| Compound | Symmetry | System | Method | Remark | Defect formation enthalpy ΔHf [eV] |
|---|---|---|---|---|---|
| Pb4CdSTe4 | P-1 | neutral Cd interstitial, 30-atom cell, from the pure elements | HSE06 | doubtful: it includes the strain energy of another functional's geometry | 1.78 |